DFT results

With HSE06 with spin-orbit coupling, we obtain for Cs3Tl(TeO3)2 [Cm, #8] a Rashba coefficient of the valence edge in HSE06 of 0.16 eV Å, an overall share of the conduction edge's spins on one axis in HSE06 of 96 %, an excess of the least direct gap over the band gap with spin-orbit coupling in HSE06 of 0.00 eV, an overall share of the valence edge's spins on one axis in HSE06 of 57 % and a valley splitting of the valence edge in HSE06 of 0.000 meV. Calculations on Bi3TeBr7 [R3m, #160] with HSE06 with spin-orbit coupling yield a Rashba coefficient of the valence edge in HSE06 of 0.61 eV Å, an overall share of the conduction edge's spins on one axis in HSE06 of 50 %, an excess of the least direct gap over the band gap with spin-orbit coupling in HSE06 of 0.06 eV, an overall share of the valence edge's spins on one axis in HSE06 of 50 % and a valley splitting of the valence edge in HSE06 of 0.000 meV. With HSE06 with spin-orbit coupling, we obtain for TlGeI2Cl [Pm, #6] a Rashba coefficient of the valence edge in HSE06 of 1.09 eV Å, an overall share of the conduction edge's spins on one axis in HSE06 of 64 %, an excess of the least direct gap over the band gap with spin-orbit coupling in HSE06 of 0.03 eV, an overall share of the valence edge's spins on one axis in HSE06 of 61 % and a valley splitting of the valence edge in HSE06 of 0.000 meV. With HSE06 with spin-orbit coupling, we obtain for KNaPb2O3 [P1, #1] a Rashba coefficient of the valence edge in HSE06 of 0.27 eV Å, an overall share of the conduction edge's spins on one axis in HSE06 of 54 %, an excess of the least direct gap over the band gap with spin-orbit coupling in HSE06 of 0.02 eV, an overall share of the valence edge's spins on one axis in HSE06 of 59 % and a valley splitting of the valence edge in HSE06 of 0.000 meV.